{"compound": "RhCuZn6", "space_group": "Pmm2", "system": "neutral Cu vacancy, 32-atom cell, from the pure elements", "method": "DFT-PBEsol", "formation enthalpy [eV]": 0.7}
{"compound": "Ga₈Te₃Se₅", "space_group": "No. 8", "method": "r2SCAN+D3(BJ)", "a [Å]": 16.56, "b-axis length [Å]": 3.885, "length of lattice vector c [Å]": 13.41, "ρ_calc [g/cm3]": 5.183, "mean nearest-neighbour distance [Å]": 2.480, "lattice parameter β (conventional cell) [deg]": 97.55}
{"compound": "NaBaTa₂O₆", "space_group": "No. 65", "system": "neutral vacant Ta site, 30-atom supercell, referenced to the pure elements", "method": "MACE-MPA-0 (machine-learned potential)", "formation enthalpy [eV]": 7.3}
{"compound": "Ge₁₁Si", "space_group": "No. 5", "system": "As at the Ge position (site 1 of 6), on 1 of 44 sublattice sites", "method": "DFT (LDA)", "remark": "doubtful: it includes the strain energy of another functional's geometry", "substitution energy [eV]": 0.3}
{"compound": "SrPtH₄(001) surface", "space_group": "No. 71", "system": "t_film = 3.5 Å", "method": "HSEsol", "EA [eV]": 3.9}
{"compound": "AuAg(001) surface", "space_group": "No. 51", "system": "t_film = 15.0 Å", "method": "DFT (r2SCAN)", "work function Φ [eV]": 5.0}
{"compound": "Sr₂MgAu₄Si₃", "space_group": "No. 115", "system": "Ga at the Si position (4-fold site), on 1 of 12 sublattice sites", "method": "DFT-PBEsol", "substitution energy [eV]": -0.1}
{"compound": "Nb₁₅In", "space_group": "No. 221", "system": "neutral vacant Nb site (site 4 of 4), In-rich environment, 32 atoms per supercell", "method": "MACE-MPA-0 (machine-learned potential)", "formation enthalpy [eV]": 2.6}
{"compound": "Mg₂Cd₃Se₂Te₃", "space_group": "No. 8", "system": "Br at the Te position (site 2 of 3), on 1 of 9 sublattice sites", "method": "WC", "remark": "doubtful: it includes the strain energy of another functional's geometry", "substitution energy [eV]": 0.4}
{"compound": "Cd3ZnS3Te", "space_group": "P3m1", "system": "(11-20) surface, 4.1 Å film", "method": "DFT-PBEsol", "surface formation energy [J m⁻²]": 0.2}
{"compound": "AgSbSe(010) surface", "space_group": "No. 62", "system": "t_film = 6.4 Å", "method": "hybrid DFT (HSE06)", "calculated minimum direct band gap [eV]": 1.396}
{"compound": "Pt₃Cu₂(101̄0) surface", "space_group": "No. 164", "system": "t_film = 4.7 Å", "method": "DFT (LDA)", "work function Φ [eV]": 5.6}
{"compound": "IrBiSb", "space_group": "No. 14", "method": "PET-OMat-S (machine-learned potential)", "bulk modulus [GPa]": 103}
{"compound": "Hf₄RhPd₃", "space_group": "No. 6", "system": "Co at the Pd position (site 2 of 3), on 1 of 12 sublattice sites", "method": "DFT-PBEsol", "near-Fermi-level density of states (DOS, window half-width ≈ 0.4 eV) [states/eV per atom]": 0.751}
{"compound": "BaAg₂GeS₄", "space_group": "No. 23", "system": "neutral vacant Ge site, 32-site supercell", "method": "rev-vdW-DF2", "calculated largest eigenvalue gap in the neighborhood of the Fermi level [eV]": 0.665, "calculated energy of the lowest unoccupied state relative to the highest occupied state [eV]": 0.000, "measured": "undoped BaAg2GeS4 (tetragonal, I-42m): band gap = 2.02 eV"}
{"compound": "AuAg2SiSe4", "space_group": "I-42m", "system": "(100) surface, 5.8 Å film", "method": "DFT-PBEsol", "surface formation energy [J m⁻²]": 0.3}
{"compound": "Ta2Mo5", "space_group": "R-3m", "system": "(10-11) surface, 7.6 Å film", "method": "HSE12s", "near-Fermi-level density of states (DOS, window half-width ≈ 0.2 eV) [states/eV per atom]": 0.684}
{"compound": "Co7Pd4Ni3", "space_group": "P3m1", "system": "Zn substituting for Co (site 1 of 7), 3.57% Zn", "method": "DFT (r2SCAN)", "near-Fermi-level density of states (DOS, window half-width ≈ 0.4 eV) [states/eV per atom]": 0.908, "spin polarisation of the electronic states near the Fermi level [%]": -61.38, "total spin magnetic moment of the cell [μB]": 63.44, "maximum local spin moment [μB]": 2.070}
{"compound": "ZrTi₂Sn₂Se₁₀", "system": "2D form", "method": "BEEF-vdW", "EA [eV]": 5.6}
{"compound": "TlF₃ (thallium trifluoride)", "space_group": "No. 62", "system": "(100) face, t_film = 8.8 Å", "method": "hybrid DFT (HSE06)", "remark": "doubtful: it includes the strain energy of another functional's geometry", "surface formation energy [J m⁻²]": 0.8}
{"compound": "YNbN₂", "space_group": "No. 194", "method": "PBEsol+DMFT", "largest long-lived d-shell local moment in the paramagnetic state [μB]": 0.000, "largest instantaneous d-shell magnetic moment [μB]": 1.581}
{"compound": "La₂RhPtP₂", "space_group": "No. 187", "method": "GAM", "remark": "doubtful: it includes the strain energy of another functional's geometry", "E_form [eV atom⁻¹]": -1.0}
{"compound": "AgCu7", "space_group": "Cmmm", "system": "Au substituting for Ag, 1 in 4", "method": "DFT-PBEsol", "near-Fermi-level density of states (DOS, window half-width ≈ 0.4 eV) [states/eV per atom]": 0.294}
{"compound": "TiVN", "space_group": "No. 156", "method": "DFT (r2SCAN)", "a [Å]": 2.911, "length of lattice vector c [Å]": 4.608}